Computed values

Tl2DyBiSe4 [P2/m] by r²SCAN+rVV10 shifted to the HSE06 gap -> refractive index at long wavelengths 3.30, electronic permittivity 10.9, refractive index at 589 nm 4.11, birefringence at long wavelengths 0.132, birefringence at 589 nm 0.238, onset of direct absorption at 1 per μm 1.74 eV
MnGaIO6 [P-31c] by r²SCAN shifted to the HSE06 gap -> refractive index at long wavelengths 1.95, electronic permittivity 3.81, refractive index at 589 nm 2.01, birefringence at long wavelengths 0.040, birefringence at 589 nm 0.036, Abbe number 22
BaYFeO4 [Pnma] by r²SCAN+U shifted to the HSE06 gap -> refractive index at long wavelengths 2.08, electronic permittivity 4.32, refractive index at 589 nm 2.14, birefringence at long wavelengths 0.015, birefringence at 589 nm 0.018, Abbe number 22
Rb2AgAuCl6 [I4/mmm] by r²SCAN+rVV10 shifted to the HSE06 gap -> refractive index at long wavelengths 2.92, electronic permittivity 8.51, birefringence at long wavelengths 1.240, birefringence at 589 nm 1.145, onset of direct absorption at 1 per μm 0.98 eV, theoretical onset above band gap 0.15 eV
GaAsO3 [R3m] by r²SCAN shifted to the HSE06 gap -> refractive index at long wavelengths 1.92, electronic permittivity 3.69, refractive index at 589 nm 1.96, birefringence at long wavelengths 0.033, birefringence at 589 nm 0.038, Abbe number 40
K2MnVBr6 [P2_1/c] by r²SCAN+U+rVV10 shifted to the HSE06 gap -> refractive index at long wavelengths 1.85, electronic permittivity 3.43, refractive index at 589 nm 1.89, birefringence at long wavelengths 0.005, birefringence at 589 nm 0.005, Abbe number 29
NaLi3Np2Se6 [C2/m] by r²SCAN shifted to the HSE06 gap -> refractive index at long wavelengths 2.57, electronic permittivity 6.60, refractive index at 589 nm 2.99, birefringence at long wavelengths 0.258, birefringence at 589 nm 0.562, onset of direct absorption at 1 per μm 1.63 eV
Am2Zr2O7 [Fd-3m] by r²SCAN shifted to the HSE06 gap -> refractive index at long wavelengths 2.09, electronic permittivity 4.37, refractive index at 589 nm 2.16, Abbe number 17, onset of direct absorption at 1 per μm 3.15 eV, theoretical onset above band gap 0.20 eV
SrFeTeO6 [P-31c] by r²SCAN+U shifted to the HSE06 gap -> refractive index at long wavelengths 2.15, electronic permittivity 4.64, refractive index at 589 nm 1.98, birefringence at long wavelengths 0.410, birefringence at 589 nm 1.414, onset of direct absorption at 1 per μm 1.62 eV
Cs2NaSbCl6 double perovskite [Fm-3m] by r²SCAN+rVV10 shifted to the HSE06 gap -> refractive index at long wavelengths 1.85, electronic permittivity 3.42, refractive index at 589 nm 1.91, Abbe number 19, onset of direct absorption at 1 per μm 4.08 eV, theoretical onset above band gap 0.19 eV
Cs2AmF6 [P-3m1] by r²SCAN shifted to the HSE06 gap -> refractive index at long wavelengths 1.54, electronic permittivity 2.36, refractive index at 589 nm 1.55, birefringence at long wavelengths 0.037, birefringence at 589 nm 0.039, Abbe number 64
Mg2Nb2MoO8 [C2/c] by r²SCAN+U shifted to the HSE06 gap -> refractive index at long wavelengths 2.51, electronic permittivity 6.32, refractive index at 589 nm 2.16, birefringence at long wavelengths 0.330, birefringence at 589 nm 0.328, onset of direct absorption at 1 per μm 1.43 eV
FrIBr6 [C2/m] by r²SCAN+rVV10 shifted to the HSE06 gap -> refractive index at long wavelengths 2.42, electronic permittivity 5.86, refractive index at 589 nm 3.84, birefringence at long wavelengths 0.595, birefringence at 589 nm 2.559, onset of direct absorption at 1 per μm 1.88 eV
Sr2Mn(CO3)F5 [P21/c] by r²SCAN+U shifted to the HSE06 gap -> refractive index at long wavelengths 1.58, electronic permittivity 2.50, refractive index at 589 nm 1.60, birefringence at long wavelengths 0.167, birefringence at 589 nm 0.190, Abbe number 36
Na2CuF5 [Imm2] by r²SCAN shifted to the HSE06 gap -> refractive index at long wavelengths 1.50, electronic permittivity 2.26, refractive index at 589 nm 1.55, birefringence at long wavelengths 0.137, birefringence at 589 nm 0.184, Abbe number 15
PbCePa2O8 [I-4m2] by r²SCAN shifted to the HSE06 gap -> refractive index at long wavelengths 2.49, electronic permittivity 6.21, refractive index at 589 nm 2.48, birefringence at long wavelengths 0.004, birefringence at 589 nm 0.057, onset of direct absorption at 1 per μm 1.54 eV